Simulation summary

Crystal; Symmetry; Functional; Result
rhombohedral LaGe3; R-3m; r2SCAN meta-GGA; "unscreened Drude plasma frequency ħω_p 5.19 eV; smallest principal Drude plasma energy ħω_p 4.14 eV; lowest volume plasmon energy E_p 14.64 eV; −Re(ε)/Im(ε) at a wavelength of 633 nm 0.37; solar absorptivity of the opaque material 31 %; T_vis of a 10 nm film 22 %"
hexagonal La3Mg3Ir2In; P-62m; r2SCAN meta-GGA; "unscreened Drude plasma frequency ħω_p 2.93 eV; smallest principal Drude plasma energy ħω_p 2.25 eV; lowest volume plasmon energy E_p 12.32 eV; −Re(ε)/Im(ε) at a wavelength of 633 nm 0.18; solar absorptivity of the opaque material 40 %; T_vis of a 10 nm film 22 %"
tetragonal Y2TiIr4Ga3; P-4m2; r2SCAN meta-GGA; "unscreened Drude plasma frequency ħω_p 3.14 eV; smallest principal Drude plasma energy ħω_p 2.23 eV; lowest volume plasmon energy E_p 14.82 eV; solar absorptivity of the opaque material 46 %; T_vis of a 10 nm film 24 %; width of the hyperbolic frequency range 0.00 eV"
tetragonal Ca4YPt5; P4/mmm; r2SCAN meta-GGA; "unscreened Drude plasma frequency ħω_p 4.74 eV; smallest principal Drude plasma energy ħω_p 4.45 eV; lowest volume plasmon energy E_p 10.65 eV; −Re(ε)/Im(ε) at a wavelength of 633 nm 1.1; solar absorptivity of the opaque material 33 %; T_vis of a 10 nm film 36 %"
ScNiRuAl; Pmmm; r2SCAN meta-GGA; "unscreened Drude plasma frequency ħω_p 3.08 eV; smallest principal Drude plasma energy ħω_p 2.87 eV; lowest volume plasmon energy E_p 15.81 eV; −Re(ε)/Im(ε) at a wavelength of 633 nm 0.12; solar absorptivity of the opaque material 44 %; T_vis of a 10 nm film 29 %"
tetragonal Pt5Be4Zn; P4/mmm; r2SCAN meta-GGA; "unscreened Drude plasma frequency ħω_p 6.68 eV; smallest principal Drude plasma energy ħω_p 6.26 eV; lowest volume plasmon energy E_p 22.46 eV; −Re(ε)/Im(ε) at a wavelength of 633 nm 0.34; solar absorptivity of the opaque material 36 %; T_vis of a 10 nm film 29 %"
La2Pd6P; R-3m; r2SCAN meta-GGA; "unscreened Drude plasma frequency ħω_p 3.54 eV; smallest principal Drude plasma energy ħω_p 3.20 eV; lowest volume plasmon energy E_p 11.05 eV; solar absorptivity of the opaque material 49 %; T_vis of a 10 nm film 28 %; width of the hyperbolic frequency range 0.00 eV"
tetragonal ZrFeRh4Zn2; P4/mmm; r2SCAN meta-GGA; "unscreened Drude plasma frequency ħω_p 3.36 eV; smallest principal Drude plasma energy ħω_p 2.95 eV; lowest volume plasmon energy E_p 13.84 eV; solar absorptivity of the opaque material 44 %; T_vis of a 10 nm film 18 %; width of the hyperbolic frequency range 0.00 eV"
monoclinic niobium dioxide (NbO2); C2; r2SCAN meta-GGA; "unscreened Drude plasma frequency ħω_p 1.97 eV; smallest principal Drude plasma energy ħω_p 0.66 eV; lowest volume plasmon energy E_p 1.64 eV; onset of interband transitions 0.47 eV; transparency window width above the plasmon energy 0.00 eV; solar absorptivity of the opaque material 71 %"
tetragonal YRh2Ga; P4/mmm; r2SCAN meta-GGA; "unscreened Drude plasma frequency ħω_p 3.22 eV; smallest principal Drude plasma energy ħω_p 2.88 eV; lowest volume plasmon energy E_p 15.48 eV; onset of interband transitions 0.43 eV; solar absorptivity of the opaque material 44 %; T_vis of a 10 nm film 19 %"
alpha-molybdenum disilicide; I4/mmm; r2SCAN meta-GGA; "unscreened Drude plasma frequency ħω_p 2.31 eV; smallest principal Drude plasma energy ħω_p 2.14 eV; onset of interband transitions 0.78 eV; solar absorptivity of the opaque material 56 %; T_vis of a 10 nm film 26 %; width of the hyperbolic frequency range 0.00 eV"
TiTaFeRu; F-43m; r2SCAN meta-GGA; "unscreened Drude plasma frequency ħω_p 3.94 eV; lowest volume plasmon energy E_p 10.23 eV; solar absorptivity of the opaque material 42 %; T_vis of a 10 nm film 13 %; average interband ε₂ between 800 and 2500 nm 40"
Ti6RuAl; C2/m; r2SCAN meta-GGA; "unscreened Drude plasma frequency ħω_p 2.50 eV; smallest principal Drude plasma energy ħω_p 2.23 eV; lowest volume plasmon energy E_p 16.41 eV; solar absorptivity of the opaque material 41 %; T_vis of a 10 nm film 18 %; width of the hyperbolic frequency range 0.00 eV"
tetragonal BaAu4Al4; I4/m; r2SCAN meta-GGA; "unscreened Drude plasma frequency ħω_p 2.91 eV; smallest principal Drude plasma energy ħω_p 2.66 eV; lowest volume plasmon energy E_p 10.01 eV; −Re(ε)/Im(ε) at a wavelength of 633 nm 0.06; solar absorptivity of the opaque material 42 %; T_vis of a 10 nm film 18 %"
Li7Pb2; P-3m1; r2SCAN meta-GGA; "unscreened Drude plasma frequency ħω_p 3.76 eV; smallest principal Drude plasma energy ħω_p 2.70 eV; lowest volume plasmon energy E_p 1.17 eV; transparency window width above the plasmon energy 0.00 eV; −Re(ε)/Im(ε) at a wavelength of 633 nm 0.47; solar absorptivity of the opaque material 50 %"
tetragonal Nb9Ni4Ge; I4/mcm; r2SCAN meta-GGA; "unscreened Drude plasma frequency ħω_p 2.14 eV; smallest principal Drude plasma energy ħω_p 1.64 eV; −Re(ε)/Im(ε) at a wavelength of 633 nm 0.19; solar absorptivity of the opaque material 34 %; T_vis of a 10 nm film 15 %; average interband ε₂ between 800 and 2500 nm 74"
V5Ga4; I4/mmm; r2SCAN meta-GGA; "unscreened Drude plasma frequency ħω_p 1.95 eV; lowest volume plasmon energy E_p 18.24 eV; solar absorptivity of the opaque material 45 %; T_vis of a 10 nm film 15 %; average interband ε₂ between 800 and 2500 nm 28"
tetragonal SrIrZn3; P4/nmm; r2SCAN meta-GGA; "unscreened Drude plasma frequency ħω_p 3.86 eV; smallest principal Drude plasma energy ħω_p 3.43 eV; lowest volume plasmon energy E_p 12.44 eV; solar absorptivity of the opaque material 49 %; T_vis of a 10 nm film 23 %; width of the hyperbolic frequency range 0.00 eV"
monoclinic HfPd2Au6; C2/m; r2SCAN meta-GGA; "unscreened Drude plasma frequency ħω_p 4.61 eV; smallest principal Drude plasma energy ħω_p 4.46 eV; −Re(ε)/Im(ε) at a wavelength of 633 nm 0.03; solar absorptivity of the opaque material 40 %; T_vis of a 10 nm film 23 %; width of the hyperbolic frequency range 0.00 eV"
cubic ScZrCuZn; F-43m; r2SCAN meta-GGA; "unscreened Drude plasma frequency ħω_p 4.14 eV; lowest volume plasmon energy E_p 13.82 eV; −Re(ε)/Im(ε) at a wavelength of 633 nm 0.19; solar absorptivity of the opaque material 45 %; T_vis of a 10 nm film 38 %; average interband ε₂ between 800 and 2500 nm 32"
Y6RuPd5; Cmmm; r2SCAN meta-GGA; "unscreened Drude plasma frequency ħω_p 5.12 eV; smallest principal Drude plasma energy ħω_p 4.98 eV; lowest volume plasmon energy E_p 11.28 eV; −Re(ε)/Im(ε) at a wavelength of 633 nm 0.41; solar absorptivity of the opaque material 39 %; T_vis of a 10 nm film 40 %"
trigonal ordered Hf0.75Zr0.25As; P3m1; r2SCAN meta-GGA; "unscreened Drude plasma frequency ħω_p 3.05 eV; smallest principal Drude plasma energy ħω_p 2.30 eV; lowest volume plasmon energy E_p 19.12 eV; −Re(ε)/Im(ε) at a wavelength of 633 nm 0.15; solar absorptivity of the opaque material 45 %; T_vis of a 10 nm film 32 %"
tetragonal VWCr; I4mm; r2SCAN meta-GGA; "unscreened Drude plasma frequency ħω_p 6.22 eV; smallest principal Drude plasma energy ħω_p 5.76 eV; lowest volume plasmon energy E_p 12.96 eV; solar absorptivity of the opaque material 36 %; T_vis of a 10 nm film 14 %; width of the hyperbolic frequency range 0.00 eV"
orthorhombic Ti2NiGa3; Pmm2; r2SCAN meta-GGA; "unscreened Drude plasma frequency ħω_p 2.84 eV; smallest principal Drude plasma energy ħω_p 1.70 eV; lowest volume plasmon energy E_p 15.38 eV; solar absorptivity of the opaque material 45 %; T_vis of a 10 nm film 27 %; width of the hyperbolic frequency range 0.00 eV"